Relaxed structures from a DFT study of Ni(iPr-amd)2 adsorbed on Al-terminated Ni2Al3(10-11)

They can include metastable forms and reference structures, such as a clean host or a free molecule. Learned potentials proposed many of the starting structures, and made any amorphous part.

A slab (Al96C16H34N4Ni49), relaxed in rev-vdW-DF2 with the first 80 atoms held:
199
Lattice="14.4624 0 0 -5.5086 13.3723 0 0 0 27.5" pbc="T T F"
Al 3.022 0.398 6
Al 11.372 2.069 6
Al 5.26 3.741 6
Al -0.852 5.412 6
Al 7.498 7.084 6
Al 1.386 8.755 6
Al 9.737 10.427 6
Al 3.625 12.099 6
Al 5.679 1.039 6.107
Al 8.526 1.554 6.054
Al -0.432 2.711 6.107
Al 2.414 3.226 6.054
Al 7.918 4.382 6.107
Al 10.764 4.897 6.054
Al 1.806 6.054 6.107
Al 4.652 6.569 6.054
Al 10.156 7.725 6.107
Al -1.46 8.24 6.054
Al 4.044 9.397 6.107
Al 6.891 9.912 6.054
Al -2.068 11.068 6.107
Al 0.779 11.583 6.054
Al 6.283 12.74 6.107
Al -5.333 13.255 6.054
Ni 1.365 1.507 7.418
Ni 9.716 3.178 7.418
Ni 3.604 4.85 7.418
Ni -2.508 6.521 7.418
Ni 5.842 8.193 7.418
Ni -0.27 9.864 7.418
Ni 8.081 11.536 7.418
Ni 1.969 13.207 7.418
Ni 10.133 0.478 7.528
Ni 4.022 2.149 7.528
Ni 12.372 3.821 7.528
Ni 6.26 5.492 7.528
Ni 0.148 7.164 7.528
Ni 8.498 8.835 7.528
Ni 2.386 10.507 7.528
Ni -3.725 12.178 7.528
Al 5.819 0.945 8.839
Al -0.292 2.617 8.839
Al 8.058 4.288 8.839
Al 1.946 5.96 8.839
Al 10.296 7.631 8.839
Al 4.184 9.303 8.839
Al -1.928 10.974 8.839
Al 6.423 12.646 8.839
Al 2.973 0.43 8.892
Al 8.477 1.587 8.946
Al 11.324 2.102 8.892
Al 2.365 3.258 8.946
Al 5.212 3.773 8.892
Al 10.716 4.929 8.946
Al -0.9 5.445 8.892
Al 4.604 6.601 8.946
Al 7.45 7.116 8.892
Al -1.508 8.273 8.946
Al 1.338 8.788 8.892
Al 6.843 9.944 8.946
Al 9.689 10.459 8.892
Al 0.73 11.616 8.946
Al 3.577 12.131 8.892
Al -5.381 13.287 8.946
Ni 10.275 0.383 10.257
Ni 4.163 2.054 10.257
Ni 12.514 3.726 10.257
Ni 6.402 5.397 10.257
Ni 0.29 7.069 10.257
Ni 8.64 8.74 10.257
Ni 2.529 10.412 10.257
Ni -3.583 12.083 10.257
Ni 12.932 1.025 10.366
Ni 6.82 2.696 10.366
Ni 0.708 4.368 10.366
Ni 9.058 6.04 10.366
Ni 2.946 7.711 10.366
Ni -3.166 9.383 10.366
Ni 5.185 11.054 10.366
Ni -0.927 12.726 10.366
Al 10.836 4.847 11.628
Al 0.838 11.541 11.632
Al -5.262 13.182 11.642
Al 5.797 0.956 11.708
Al 8.621 1.486 11.689
Al 11.298 2.151 11.72
Al -0.293 2.599 11.688
Al 2.481 3.177 11.65
Al 5.128 3.808 11.71
Al 1.914 5.986 11.736
Al 4.75 6.524 11.728
Al 7.405 7.18 11.734
Al 10.282 7.631 11.697
Al -1.381 8.171 11.652
Al 1.286 8.823 11.749
Al 4.172 9.325 11.733
Al 6.975 9.872 11.679
Al -1.958 11.004 11.711
Al 3.507 12.144 11.748
Al 2.935 0.453 11.798
Al 7.998 4.347 11.767
Al -0.938 5.458 11.799
Al 9.661 10.473 11.774
Al 6.336 12.684 11.821
Ni 6.96 2.632 13.124
Ni 13.107 0.831 13.249
Ni 9.646 3.183 13.211
Ni 0.865 4.233 13.209
Ni 9.257 5.883 13.22
Ni 3.083 7.641 13.213
Ni -3.006 9.268 13.154
Ni -0.384 9.934 13.237
Ni 8.035 11.555 13.237
Ni -0.729 12.615 13.245
Ni 1.292 1.595 13.297
Ni 3.547 5.002 13.332
Ni -2.617 6.564 13.292
Ni 5.704 8.23 13.329
Ni 5.404 10.933 13.298
Ni 1.882 13.302 13.29
Al 11.175 1.695 14.321
Al 5.472 4.1 14.31
Al 7.299 6.782 14.348
Al 1.219 11.327 14.334
Al 5.561 1.222 14.435
Al -0.695 2.803 14.352
Al 2.819 3.063 14.385
Al 11.15 4.549 14.362
Al 9.954 7.801 14.404
Al 1.287 8.69 14.423
Al 3.869 12.407 14.366
Al -5.029 13.054 14.396
Al 3.05 0.404 14.525
Al -0.819 5.464 14.522
Al 1.736 6.064 14.493
Al -1.306 8.121 14.456
Al 3.792 9.585 14.465
Al 7.236 9.63 14.477
Al 9.775 10.409 14.492
Al -2.131 11.109 14.472
Al 8.527 1.551 14.629
Al 8.087 4.291 14.652
Al 4.592 6.718 14.899
Al 6.549 12.475 14.926
Ni 5.514 10.263 15.948
H 12.129 1.41 16.467
H 2.93 12.08 16.513
H 4.973 4.183 16.587
H 7.978 7.944 16.669
N 4.216 6.989 16.803
N 7.071 12.814 16.768
H 0.218 1.217 16.877
N 3.928 9.353 17.075
C 3.511 8.097 17.245
H 1.393 8.347 17.212
C 12.56 0.824 17.307
H 6.212 5.223 17.349
H 6.3 7.868 17.298
N 6.988 10.547 17.311
H 4.505 11.993 17.383
H -0.701 2.608 17.496
C 5.215 4.78 17.48
C 3.421 11.806 17.46
C 7.464 11.766 17.546
C -0.561 1.518 17.596
C 7.348 8.066 17.564
H 3.168 5.33 17.702
H 2.059 10.192 17.686
C 4.154 5.836 17.77
H 1.887 6.768 17.82
C 2.137 7.833 17.849
C 3.135 10.365 17.853
H 10.549 0.716 18.125
H -5.055 12.454 18.116
C 7.532 9.448 18.165
H 3.008 12.484 18.225
H 5.254 4.064 18.315
H 7.675 7.307 18.294
H 8.62 9.593 18.265
C 11.559 0.996 18.454
H -0.179 1.331 18.608
C 8.51 12.05 18.608
H 11.534 2.051 18.768
H 1.988 8.201 18.87
C 4.379 6.287 19.223
H 8.807 11.175 19.185
H 11.816 0.388 19.335
H 5.386 6.715 19.331
H 8.154 12.806 19.317
C 3.441 10.262 19.36
H 5.853 9.108 19.489
H 3.652 7.026 19.576
C 6.887 9.467 19.557
H 4.397 10.757 19.578
H 3.505 9.231 19.728
H 4.306 5.414 19.888
H 2.655 10.783 19.927
H 6.871 10.471 20.004
H 7.438 8.797 20.236

A slab (Al96C16H34N4Ni49), relaxed in rev-vdW-DF2 with the first 80 atoms held:
199
Lattice="14.4624 0 0 -5.5086 13.3723 0 0 0 27.5" pbc="T T F"
Al 3.022 0.398 6
Al 11.372 2.069 6
Al 5.26 3.741 6
Al -0.852 5.412 6
Al 7.498 7.084 6
Al 1.386 8.755 6
Al 9.737 10.427 6
Al 3.625 12.099 6
Al 5.679 1.039 6.107
Al 8.526 1.554 6.054
Al -0.432 2.711 6.107
Al 2.414 3.226 6.054
Al 7.918 4.382 6.107
Al 10.764 4.897 6.054
Al 1.806 6.054 6.107
Al 4.652 6.569 6.054
Al 10.156 7.725 6.107
Al -1.46 8.24 6.054
Al 4.044 9.397 6.107
Al 6.891 9.912 6.054
Al -2.068 11.068 6.107
Al 0.779 11.583 6.054
Al 6.283 12.74 6.107
Al -5.333 13.255 6.054
Ni 1.365 1.507 7.418
Ni 9.716 3.178 7.418
Ni 3.604 4.85 7.418
Ni -2.508 6.521 7.418
Ni 5.842 8.193 7.418
Ni -0.27 9.864 7.418
Ni 8.081 11.536 7.418
Ni 1.969 13.207 7.418
Ni 10.133 0.478 7.528
Ni 4.022 2.149 7.528
Ni 12.372 3.821 7.528
Ni 6.26 5.492 7.528
Ni 0.148 7.164 7.528
Ni 8.498 8.835 7.528
Ni 2.386 10.507 7.528
Ni -3.725 12.178 7.528
Al 5.819 0.945 8.839
Al -0.292 2.617 8.839
Al 8.058 4.288 8.839
Al 1.946 5.96 8.839
Al 10.296 7.631 8.839
Al 4.184 9.303 8.839
Al -1.928 10.974 8.839
Al 6.423 12.646 8.839
Al 2.973 0.43 8.892
Al 8.477 1.587 8.946
Al 11.324 2.102 8.892
Al 2.365 3.258 8.946
Al 5.212 3.773 8.892
Al 10.716 4.929 8.946
Al -0.9 5.445 8.892
Al 4.604 6.601 8.946
Al 7.45 7.116 8.892
Al -1.508 8.273 8.946
Al 1.338 8.788 8.892
Al 6.843 9.944 8.946
Al 9.689 10.459 8.892
Al 0.73 11.616 8.946
Al 3.577 12.131 8.892
Al -5.381 13.287 8.946
Ni 10.275 0.383 10.257
Ni 4.163 2.054 10.257
Ni 12.514 3.726 10.257
Ni 6.402 5.397 10.257
Ni 0.29 7.069 10.257
Ni 8.64 8.74 10.257
Ni 2.529 10.412 10.257
Ni -3.583 12.083 10.257
Ni 12.932 1.025 10.366
Ni 6.82 2.696 10.366
Ni 0.708 4.368 10.366
Ni 9.058 6.04 10.366
Ni 2.946 7.711 10.366
Ni -3.166 9.383 10.366
Ni 5.185 11.054 10.366
Ni -0.927 12.726 10.366
Al 8.598 1.51 11.631
Al 2.499 3.173 11.646
Al 10.857 4.838 11.648
Al 4.724 6.532 11.632
Al -1.382 8.199 11.63
Al -5.256 13.199 11.65
Al 5.828 0.935 11.677
Al -0.325 2.64 11.73
Al 8.033 4.305 11.715
Al 1.939 5.98 11.716
Al 7.388 7.136 11.708
Al 10.246 7.664 11.748
Al 6.984 9.847 11.687
Al -1.937 10.981 11.706
Al 0.882 11.502 11.734
Al 6.419 12.648 11.689
Al 2.937 0.456 11.771
Al 11.288 2.118 11.79
Al 5.178 3.802 11.786
Al -0.922 5.47 11.774
Al 1.291 8.797 11.806
Al 4.107 9.347 11.782
Al 9.652 10.496 11.782
Al 3.534 12.182 11.775
Ni 13.101 0.903 13.204
Ni 7.01 2.59 13.207
Ni 0.905 4.253 13.21
Ni 9.254 5.921 13.173
Ni 5.793 8.272 13.217
Ni -3.003 9.243 13.186
Ni 5.322 10.932 13.151
Ni -0.782 12.611 13.211
Ni 1.273 1.549 13.27
Ni 9.624 3.229 13.29
Ni 3.518 4.921 13.275
Ni -2.55 6.573 13.27
Ni 3.159 7.624 13.271
Ni -0.338 9.985 13.319
Ni 7.947 11.569 13.321
Ni 1.814 13.22 13.328
Al 5.53 1.151 14.348
Al 8.87 1.248 14.336
Al 7.625 7.225 14.34
Al -1.052 8.054 14.347
Al 2.713 3.03 14.42
Al 11.006 4.742 14.448
Al 1.688 6.204 14.439
Al 5.009 6.387 14.352
Al -2.228 11.096 14.43
Al 3.436 11.831 14.438
Al 6.049 12.823 14.371
Al -5.08 13.026 14.421
Al 2.991 0.365 14.472
Al 11.41 2.09 14.507
Al -0.468 2.734 14.497
Al 5.287 3.769 14.505
Al 7.831 4.492 14.461
Al -0.83 5.369 14.481
Al 1.565 9.02 14.493
Al 9.63 10.274 14.474
Al 10.223 7.687 14.568
Al 6.919 9.862 14.674
Al 4.267 9.319 14.801
Al 0.723 11.593 14.929
Ni 2.619 10.385 16.189
N 5.719 9.593 16.326
H 6.407 0.701 16.442
H 6.203 7.583 16.411
N 0.09 11.638 16.811
H -1.518 13.04 16.823
H 8.55 0.144 17.032
H -0.553 7.237 16.966
H 10.298 0.38 17.194
C 6.069 8.381 17.169
C 5.423 10.709 17.165
H 1.931 7.768 17.308
H 8.208 8.839 17.316
N 1.043 9.611 17.316
H 7.535 11.13 17.269
C 5.826 0.644 17.382
H -1.655 9.013 17.392
C -0.015 10.387 17.385
N 4.179 11.036 17.394
C -0.611 12.798 17.426
H 5.251 1.575 17.494
H 3.985 7.871 17.515
H 6.506 12.531 17.637
C 9.385 0.121 17.748
H -2.135 10.677 17.672
C 6.607 11.443 17.761
C -0.034 7.286 17.934
C 1.154 8.26 17.921
C 7.385 8.465 17.945
C -1.365 9.936 17.908
H 0.37 6.278 18.12
C 4.925 7.957 18.079
H 6.571 0.589 18.189
H 7.659 7.449 18.271
C 3.967 12.119 18.404
H 9.212 0.894 18.513
H 5.153 6.978 18.527
H 1.85 11.703 18.607
H -0.762 7.501 18.728
H 7.303 9.091 18.845
H 6.714 11.244 18.841
H 4.771 8.678 18.897
C -1.047 12.659 18.898
H -1.376 9.735 18.99
H -1.98 12.107 19.045
H 4.83 12.127 19.089
C 2.733 11.826 19.246
H 4.303 0.297 19.302
C 1.697 8.391 19.348
H 2.63 8.962 19.365
H -0.256 12.183 19.498
H 1.892 7.393 19.769
H 2.862 10.914 19.841
H 2.56 12.663 19.94
H 0.963 8.899 19.994

A slab (Al96C16H34N4Ni49), relaxed in rev-vdW-DF2 with the first 80 atoms held:
199
Lattice="14.4624 0 0 -5.5086 13.3723 0 0 0 27.5" pbc="T T F"
Al 3.022 0.398 6
Al 11.372 2.069 6
Al 5.26 3.741 6
Al -0.852 5.412 6
Al 7.498 7.084 6
Al 1.386 8.755 6
Al 9.737 10.427 6
Al 3.625 12.099 6
Al 5.679 1.039 6.107
Al 8.526 1.554 6.054
Al -0.432 2.711 6.107
Al 2.414 3.226 6.054
Al 7.918 4.382 6.107
Al 10.764 4.897 6.054
Al 1.806 6.054 6.107
Al 4.652 6.569 6.054
Al 10.156 7.725 6.107
Al -1.46 8.24 6.054
Al 4.044 9.397 6.107
Al 6.891 9.912 6.054
Al -2.068 11.068 6.107
Al 0.779 11.583 6.054
Al 6.283 12.74 6.107
Al -5.333 13.255 6.054
Ni 1.365 1.507 7.418
Ni 9.716 3.178 7.418
Ni 3.604 4.85 7.418
Ni -2.508 6.521 7.418
Ni 5.842 8.193 7.418
Ni -0.27 9.864 7.418
Ni 8.081 11.536 7.418
Ni 1.969 13.207 7.418
Ni 10.133 0.478 7.528
Ni 4.022 2.149 7.528
Ni 12.372 3.821 7.528
Ni 6.26 5.492 7.528
Ni 0.148 7.164 7.528
Ni 8.498 8.835 7.528
Ni 2.386 10.507 7.528
Ni -3.725 12.178 7.528
Al 5.819 0.945 8.839
Al -0.292 2.617 8.839
Al 8.058 4.288 8.839
Al 1.946 5.96 8.839
Al 10.296 7.631 8.839
Al 4.184 9.303 8.839
Al -1.928 10.974 8.839
Al 6.423 12.646 8.839
Al 2.973 0.43 8.892
Al 8.477 1.587 8.946
Al 11.324 2.102 8.892
Al 2.365 3.258 8.946
Al 5.212 3.773 8.892
Al 10.716 4.929 8.946
Al -0.9 5.445 8.892
Al 4.604 6.601 8.946
Al 7.45 7.116 8.892
Al -1.508 8.273 8.946
Al 1.338 8.788 8.892
Al 6.843 9.944 8.946
Al 9.689 10.459 8.892
Al 0.73 11.616 8.946
Al 3.577 12.131 8.892
Al -5.381 13.287 8.946
Ni 10.275 0.383 10.257
Ni 4.163 2.054 10.257
Ni 12.514 3.726 10.257
Ni 6.402 5.397 10.257
Ni 0.29 7.069 10.257
Ni 8.64 8.74 10.257
Ni 2.529 10.412 10.257
Ni -3.583 12.083 10.257
Ni 12.932 1.025 10.366
Ni 6.82 2.696 10.366
Ni 0.708 4.368 10.366
Ni 9.058 6.04 10.366
Ni 2.946 7.711 10.366
Ni -3.166 9.383 10.366
Ni 5.185 11.054 10.366
Ni -0.927 12.726 10.366
Al 8.61 1.503 11.635
Al 2.483 3.169 11.639
Al 10.856 4.836 11.648
Al -1.379 8.183 11.628
Al -5.244 13.21 11.634
Al 5.812 0.951 11.681
Al -0.334 2.65 11.744
Al 5.15 3.799 11.747
Al 8.021 4.314 11.727
Al 1.93 5.971 11.715
Al 4.757 6.514 11.749
Al 10.265 7.659 11.715
Al 1.285 8.818 11.743
Al 4.18 9.309 11.722
Al -1.957 10.999 11.699
Al 0.866 11.532 11.659
Al 6.455 12.613 11.66
Al 2.952 0.454 11.798
Al 11.292 2.111 11.775
Al -0.924 5.47 11.774
Al 7.397 7.145 11.771
Al 6.983 9.814 11.763
Al 9.641 10.497 11.778
Al 3.543 12.162 11.778
Ni 13.127 0.908 13.184
Ni 7.021 2.58 13.198
Ni 0.905 4.23 13.22
Ni 9.232 5.945 13.172
Ni 3.067 7.616 13.204
Ni -2.977 9.263 13.155
Ni -0.388 9.943 13.248
Ni 5.343 10.951 13.232
Ni -0.778 12.619 13.199
Ni 1.298 1.542 13.282
Ni 9.657 3.233 13.253
Ni 3.535 4.976 13.34
Ni -2.574 6.565 13.252
Ni 7.919 11.522 13.345
Ni 1.853 13.285 13.269
Ni 5.739 8.237 13.375
Al 6.061 12.915 14.296
Al 5.511 1.193 14.372
Al 8.885 1.328 14.391
Al 2.81 3.01 14.373
Al 5.399 3.955 14.399
Al 1.635 6.149 14.44
Al 7.527 7.082 14.448
Al -1.175 8.041 14.4
Al 1.372 8.816 14.411
Al -2.227 11.111 14.447
Al -5.057 12.988 14.371
Al 3.014 0.359 14.539
Al 11.468 2.174 14.484
Al -0.409 2.697 14.535
Al 7.96 4.401 14.508
Al 10.948 4.788 14.463
Al -0.881 5.324 14.482
Al 10.175 7.737 14.491
Al 4 9.428 14.454
Al 9.632 10.266 14.461
Al 0.954 11.454 14.463
Al 3.539 12.033 14.474
Al 4.563 6.572 14.886
Al 6.878 9.909 15.001
Ni 6.174 7.835 16.114
H 6.32 12.396 16.239
H 3.051 9.142 16.473
H 6.693 2.466 16.802
H 9.401 6.682 16.833
H 2.569 4.864 16.932
N 4.478 6.631 16.877
N 6.936 10.562 16.882
H 8.814 12.494 17.055
H 13.216 0.516 17.206
H 7.923 5.739 17.235
C 6.692 11.974 17.208
H 5.053 2.118 17.404
C 3.569 8.911 17.42
H 4.604 9.295 17.385
C 4.622 5.32 17.456
H 3.475 3.48 17.598
H 2.506 7.063 17.607
N 7.367 8.404 17.594
C 7.901 12.86 17.554
C 6.075 2.389 17.71
C 3.319 4.563 17.681
N 5.797 4.906 17.742
C 8.751 6.334 17.652
C 3.545 7.429 17.749
H 4.596 11.728 17.719
C 7.441 9.708 17.814
C 5.5 12.189 18.144
H 3.019 9.482 18.186
H 6.475 1.565 18.323
H 9.356 5.691 18.312
H 5.309 13.266 18.268
C 8.206 7.517 18.443
C 6.129 3.696 18.504
H 8.106 12.915 18.631
H 2.888 4.765 18.673
H 7.197 3.843 18.762
H 9.086 8.093 18.774
H 9.147 10.598 18.791
C 8.128 10.261 19.045
H 5.668 11.753 19.14
C 3.907 7.331 19.24
H 6.623 6.373 19.355
H 4.857 7.851 19.425
H 7.589 11.123 19.444
H 4.007 6.304 19.612
H 4.345 3.248 19.722
C 7.451 7.015 19.678
C 5.389 3.569 19.844
H 3.121 7.826 19.831
H 8.202 9.523 19.847
H 8.127 6.424 20.317
H 7.044 7.84 20.281
H 5.401 4.523 20.392
H 5.896 2.817 20.467

A slab (Al96C16H34N4Ni49), relaxed in rev-vdW-DF2 with the first 80 atoms held:
199
Lattice="14.4624 0 0 -5.5086 13.3723 0 0 0 27.5" pbc="T T F"
Al 3.022 0.398 6
Al 11.372 2.069 6
Al 5.26 3.741 6
Al -0.852 5.412 6
Al 7.498 7.084 6
Al 1.386 8.755 6
Al 9.737 10.427 6
Al 3.625 12.099 6
Al 5.679 1.039 6.107
Al 8.526 1.554 6.054
Al -0.432 2.711 6.107
Al 2.414 3.226 6.054
Al 7.918 4.382 6.107
Al 10.764 4.897 6.054
Al 1.806 6.054 6.107
Al 4.652 6.569 6.054
Al 10.156 7.725 6.107
Al -1.46 8.24 6.054
Al 4.044 9.397 6.107
Al 6.891 9.912 6.054
Al -2.068 11.068 6.107
Al 0.779 11.583 6.054
Al 6.283 12.74 6.107
Al -5.333 13.255 6.054
Ni 1.365 1.507 7.418
Ni 9.716 3.178 7.418
Ni 3.604 4.85 7.418
Ni -2.508 6.521 7.418
Ni 5.842 8.193 7.418
Ni -0.27 9.864 7.418
Ni 8.081 11.536 7.418
Ni 1.969 13.207 7.418
Ni 10.133 0.478 7.528
Ni 4.022 2.149 7.528
Ni 12.372 3.821 7.528
Ni 6.26 5.492 7.528
Ni 0.148 7.164 7.528
Ni 8.498 8.835 7.528
Ni 2.386 10.507 7.528
Ni -3.725 12.178 7.528
Al 5.819 0.945 8.839
Al -0.292 2.617 8.839
Al 8.058 4.288 8.839
Al 1.946 5.96 8.839
Al 10.296 7.631 8.839
Al 4.184 9.303 8.839
Al -1.928 10.974 8.839
Al 6.423 12.646 8.839
Al 2.973 0.43 8.892
Al 8.477 1.587 8.946
Al 11.324 2.102 8.892
Al 2.365 3.258 8.946
Al 5.212 3.773 8.892
Al 10.716 4.929 8.946
Al -0.9 5.445 8.892
Al 4.604 6.601 8.946
Al 7.45 7.116 8.892
Al -1.508 8.273 8.946
Al 1.338 8.788 8.892
Al 6.843 9.944 8.946
Al 9.689 10.459 8.892
Al 0.73 11.616 8.946
Al 3.577 12.131 8.892
Al -5.381 13.287 8.946
Ni 10.275 0.383 10.257
Ni 4.163 2.054 10.257
Ni 12.514 3.726 10.257
Ni 6.402 5.397 10.257
Ni 0.29 7.069 10.257
Ni 8.64 8.74 10.257
Ni 2.529 10.412 10.257
Ni -3.583 12.083 10.257
Ni 12.932 1.025 10.366
Ni 6.82 2.696 10.366
Ni 0.708 4.368 10.366
Ni 9.058 6.04 10.366
Ni 2.946 7.711 10.366
Ni -3.166 9.383 10.366
Ni 5.185 11.054 10.366
Ni -0.927 12.726 10.366
Al 10.834 4.837 11.63
Al 6.969 9.865 11.626
Al 0.862 11.539 11.625
Al -5.263 13.204 11.619
Al 2.916 0.47 11.744
Al 5.776 0.969 11.735
Al 8.617 1.494 11.658
Al -0.262 2.623 11.688
Al 8.016 4.315 11.739
Al 4.725 6.48 11.729
Al 7.399 7.158 11.739
Al 10.265 7.641 11.705
Al -1.38 8.177 11.661
Al 1.289 8.839 11.727
Al 4.182 9.296 11.683
Al -1.96 10.996 11.701
Al 6.375 12.679 11.747
Al 11.3 2.128 11.78
Al 2.53 3.201 11.767
Al 5.164 3.809 11.778
Al -0.952 5.452 11.77
Al 1.884 5.986 11.806
Al 9.656 10.479 11.784
Al 3.545 12.143 11.777
Ni 13.119 0.902 13.194
Ni 6.975 2.576 13.178
Ni 9.252 5.884 13.206
Ni 3.075 7.615 13.19
Ni -3.027 9.279 13.178
Ni -0.389 9.942 13.243
Ni 5.379 10.925 13.207
Ni -0.727 12.591 13.168
Ni 1.301 1.625 13.3
Ni 9.641 3.22 13.273
Ni 0.907 4.291 13.347
Ni -2.612 6.593 13.261
Ni 5.719 8.216 13.278
Ni 8.018 11.581 13.261
Ni 1.908 13.246 13.265
Ni 3.524 4.932 13.358
Al -0.683 2.885 14.346
Al 7.218 9.65 14.343
Al -4.95 13.048 14.318
Al 3.148 0.527 14.402
Al 11.164 4.643 14.379
Al -0.74 5.607 14.438
Al 7.415 6.92 14.396
Al 10.005 7.772 14.444
Al 1.279 8.648 14.367
Al 3.845 9.51 14.367
Al -2.175 11.183 14.445
Al 1.119 11.339 14.39
Al 5.705 1.001 14.538
Al 8.687 1.438 14.488
Al 11.317 1.94 14.488
Al 5.233 3.654 14.455
Al 7.895 4.346 14.541
Al -1.333 8.168 14.477
Al 9.76 10.409 14.521
Al 3.714 12.169 14.484
Al 6.317 12.719 14.537
Al 1.971 6.058 14.824
Al 4.711 6.606 14.78
Al 2.295 3.061 15.003
Ni 3.766 4.618 15.924
H 0.256 1.566 16.172
H 6.272 8.088 16.351
N 4.416 7.321 16.657
N 2.21 6.55 16.797
N 1.957 2.428 16.87
H 0.332 5.75 16.878
H 4.653 10.027 16.988
H 0.227 8.342 17.097
C 0.734 1.656 17.172
C 5.593 8.048 17.221
H -3.755 13.077 17.18
C 3.252 7.225 17.323
H 6.122 2.076 17.41
H 8.939 13.008 17.352
N 3.851 3.56 17.515
H 6.363 10.048 17.453
C 0.888 0.199 17.646
H -0.51 3.396 17.59
C 0.956 6.333 17.585
C 5.407 9.523 17.615
H 5.654 4.48 17.695
C 2.933 2.641 17.784
H 6.649 6.271 17.889
C 0.136 7.596 17.9
C -0.287 2.411 18.027
H -0.928 7.32 17.977
H 13.234 1.839 18.061
C 5.087 3.759 18.308
C 6.378 7.264 18.274
C 5.995 2.527 18.408
H 2.832 9.02 18.401
H 1.646 4.513 18.547
H 7.314 7.804 18.487
C 3.097 7.974 18.625
H 0.976 0.107 18.737
H 5.131 9.672 18.669
H 3.214 0.777 18.82
H 6.989 2.831 18.771
C 1.113 5.431 18.813
H 0.42 8.074 18.847
C 2.965 1.823 19.052
H 5.613 1.752 19.086
H 0.058 2.559 19.062
H 0.111 5.161 19.18
H 5.838 7.14 19.222
H 4.026 7.976 19.198
H 2.313 7.562 19.255
H 1.984 1.83 19.543
H 4.207 5.337 19.518
H 1.646 5.906 19.648
C 4.853 4.458 19.655
H 3.697 2.196 19.765
H 5.816 4.798 20.064
H 4.385 3.813 20.411
